At the PBE level, B2 NiMn (Pm-3m) shows a compression modulus of 148 GPa.
At the PBE level, fcc silver shows a compression modulus of 92 GPa. Experimentally, Ag (Fm-3m) has a bulk modulus of 100 GPa (fcc, commercial purity).
According to PBEsol, L12 Pt3Zn (at the lattice parameters of Pt3Ag) has a compression modulus of 189 GPa.
At the PET-OMat-S (machine-learned potential) level, FeNbO4 (Cmmm) (remark: not the ground state) shows a compression modulus of 184 GPa.
According to PBE, half-Heusler TiFeSb (remark: doubtful) has a compression modulus of 109 GPa.
According to PBE, Al3Fe (Pm-3m, No. 221) (remark: doubtful) has a compression modulus of 130 GPa.
At the r2SCAN level, HfCrC2 (P4/mmm, No. 123) (remark: not the ground state) shows a compression modulus of 229 GPa.
At the MACE-MPA-0 (machine-learned potential) level, Ta3Nb2C5 (C2/m) shows a compression modulus of 363 GPa.